Computed values

Task: estimate the transition-state theory on r2SCAN+rVV10 result for bis(tert-butylimido)bis(dimethylamido)molybdenum adsorbed on AlN(0001), with NH2 on three in four of the top Al atoms and NH3 on the rest (1.00 nm² cell) (remark: not checked against measurements; crowded by its periodic images; the polar slab has an unscreened field).
Answer: kB T² d ln k_des/dT for molecular desorption at 250 °C 0.87 eV, log₁₀ of the Arrhenius prefactor for desorption of the intact molecule, in s⁻¹, at 250 °C 18.9, log10(k_des/s⁻¹) for molecular desorption at 150 °C 8.5, log10(k_des/s⁻¹) for molecular desorption at 250 °C 10.5, log10(k_des/s⁻¹) for molecular desorption at 350 °C 11.8 and log10(k_des/s⁻¹) for molecular desorption at 450 °C 12.8

Task: estimate the transition-state theory on rev-vdW-DF2//r2SCAN+rVV10 result for MoO2Cl2 adsorbed on a full inhibitor layer of (3-aminopropyl)triethoxysilane (bound by APTES + H* → SiC7H18NO2* + C2H6O; 1.4 per nm²), less one molecule per cell, on amorphous SiO2 with 4.1 OH/nm² (1.45 nm² cell) (remark: not checked against measurements; one patch of a glass that a learned potential made; the slab has a lower form; with estimated vibrations).
Answer: kB T² d ln k_des/dT for molecular desorption at 400 °C 0.87 eV, log10(k_des/s⁻¹) for molecular desorption at 250 °C 9.6, log10(k_des/s⁻¹) for molecular desorption at 400 °C 11.5 and log10(k_des/s⁻¹) for molecular desorption at 550 °C 12.6

Task: estimate the transition-state theory on r2SCAN+rVV10 result for (cyclopentadienyl)tris(dimethylamido)hafnium adsorbed on a full inhibitor layer of C6H6 (bound by C6H6 → C6H5* + ½ H2; 2.7 per nm²), less one molecule per cell, on pristine W(110) (1.48 nm² cell) (remark: not checked against measurements; with estimated vibrations).
Answer: kB T² d ln k_des/dT for molecular desorption at 250 °C 2.28 eV, log₁₀ of the Arrhenius prefactor for desorption of the intact molecule, in s⁻¹, at 250 °C 24.0, log10(k_des/s⁻¹) for molecular desorption at 150 °C -3.2, log10(k_des/s⁻¹) for molecular desorption at 250 °C 2.0 and log10(k_des/s⁻¹) for molecular desorption at 350 °C 5.5

Task: estimate the transition-state theory on HSE06-D3(BJ)//r2SCAN+rVV10 result for HfCl4 adsorbed on a full inhibitor layer of bis(dimethylamino)dimethylsilane (bound by SiMe2(NMe2)2 + H* → SiC4H12N* + C2H7N; 2.0 per nm²), less one molecule per cell, on β-Si3N4(0001) surface terminated with 6.0 OH nm⁻² and 6.0 NH nm⁻² (1.50 nm² cell) (remark: not checked against measurements; the slab has a lower form; with estimated vibrations).
Answer: kB T² d ln k_des/dT for molecular desorption at 250 °C 1.85 eV, log10(k_des/s⁻¹) for molecular desorption at 150 °C -3.9, log10(k_des/s⁻¹) for molecular desorption at 250 °C 0.3 and log10(k_des/s⁻¹) for molecular desorption at 350 °C 3.1

Task: estimate the transition-state theory on r2SCAN+rVV10 result for HfCl4 adsorbed on a full inhibitor layer of hexanethiol (bound by HexSH → C6H13S* + ½ H2; 6.1 per nm²), less one molecule per cell, on bare Cu(111) (1.48 nm² cell) (remark: not checked against measurements; with estimated vibrations).
Answer: kB T² d ln k_des/dT for molecular desorption at 250 °C 0.38 eV, log₁₀ of the Arrhenius prefactor for desorption of the intact molecule, in s⁻¹, at 250 °C 16.5, log10(k_des/s⁻¹) for molecular desorption at 150 °C 12.0 and log10(k_des/s⁻¹) for molecular desorption at 250 °C 12.9

Q: What does transition-state theory on optB88-vdW//r2SCAN+rVV10 give for MoO2Cl2 adsorbed on a full inhibitor layer of CF3C2H4SH (bound by CF3C2H4SH + OH* → C3H4SF3* + H2O; 2.7 per nm²), less one molecule per cell, on amorphous Al2O3 with 7.2 OH/nm² (1.11 nm² cell) (remark: not checked against measurements; one patch of a glass that a learned potential made; the slab has a lower form; with estimated vibrations)?
A: The kB T² d ln k_des/dT for molecular desorption at 400 °C is 1.25 eV, the log10(k_des/s⁻¹) for molecular desorption at 250 °C is 5.2, the log10(k_des/s⁻¹) for molecular desorption at 400 °C is 7.9 and the log10(k_des/s⁻¹) for molecular desorption at 550 °C is 9.6.

Task: estimate the transition-state theory on rev-vdW-DF2//r2SCAN+rVV10 result for MoCl5 adsorbed on a full inhibitor layer of aniline (bound by aniline + OH* → C6H6N* + H2O; 2.7 per nm²), less one molecule per cell, on amorphous TiO2 with 4.1 OH/nm² (1.46 nm² cell) (remark: not checked against measurements; one patch of a glass that a learned potential made; with estimated vibrations).
Answer: kB T² d ln k_des/dT for molecular desorption at 400 °C 1.46 eV, log10(k_des/s⁻¹) for molecular desorption at 250 °C 4.5, log10(k_des/s⁻¹) for molecular desorption at 400 °C 7.6 and log10(k_des/s⁻¹) for molecular desorption at 550 °C 9.6

Q: What does transition-state theory on optB88-vdW//r2SCAN+rVV10 give for tetrakis(dimethylamido)hafnium adsorbed on a full inhibitor layer of bis(dimethylamino)dimethylsilane (bound by SiMe2(NMe2)2 + H* → SiC4H12N* + C2H7N; 1.7 per nm²) on amorphous HfO2 with 6.7 OH/nm² (1.19 nm² cell) (remark: not checked against measurements; one patch of a glass that a learned potential made; with estimated vibrations)?
A: The kB T² d ln k_des/dT for molecular desorption at 250 °C is 1.05 eV, the log10(k_des/s⁻¹) for molecular desorption at 150 °C is 6.6, the log10(k_des/s⁻¹) for molecular desorption at 250 °C is 9.0 and the log10(k_des/s⁻¹) for molecular desorption at 350 °C is 10.6.

Q: What does transition-state theory on optB88-vdW//r2SCAN+rVV10 give for tetrakis(ethylmethylamido)hafnium adsorbed on a full inhibitor layer of (dimethylamino)trimethylsilane (bound by SiMe3(NMe2) → SiC5H14N* + ½ H2; 1.9 per nm²), less one molecule per cell, on bare Ru(0001) (1.57 nm² cell) (remark: not checked against measurements; the inhibitors move aside, over an unknown barrier; with estimated vibrations)?
A: The kB T² d ln k_des/dT for molecular desorption at 250 °C is 2.45 eV, the log10(k_des/s⁻¹) for molecular desorption at 150 °C is -5.4, the log10(k_des/s⁻¹) for molecular desorption at 250 °C is 0.2 and the log10(k_des/s⁻¹) for molecular desorption at 350 °C is 4.0.

Q: What does transition-state theory on optB88-vdW//r2SCAN+rVV10 give for WF6 adsorbed on a full inhibitor layer of acetylacetone (enol) (bound by Hacac → C5H7O2* + ½ H2; 3.4 per nm²) on bare TiN(100) (1.78 nm² cell) (remark: not checked against measurements; each molecule is taken to wait as the bound ion; its electronic state is in doubt; the adsorbed precursor is ionized, so this holds only at about one per cell; with estimated vibrations)?
A: The kB T² d ln k_des/dT for molecular desorption at 400 °C is 1.10 eV, the log10(k_des/s⁻¹) for molecular desorption at 250 °C is 4.9, the log10(k_des/s⁻¹) for molecular desorption at 400 °C is 7.3 and the log10(k_des/s⁻¹) for molecular desorption at 550 °C is 8.7.

Q: What does transition-state theory on r2SCAN+rVV10 give for HfCl4 adsorbed on a full inhibitor layer of (dimethylamino)trimethylsilane (bound by SiMe3(NMe2) → SiC5H14N* + ½ H2; 2.0 per nm²), less one molecule per cell, on bare Mo(110) (1.54 nm² cell) (remark: not checked against measurements; with estimated vibrations)?
A: The kB T² d ln k_des/dT for molecular desorption at 250 °C is 3.32 eV, the log₁₀ of the Arrhenius prefactor for desorption of the intact molecule, in s⁻¹, at 250 °C is 17.1, the log10(k_des/s⁻¹) for molecular desorption at 150 °C is -22.5, the log10(k_des/s⁻¹) for molecular desorption at 250 °C is -14.9 and the log10(k_des/s⁻¹) for molecular desorption at 350 °C is -9.8.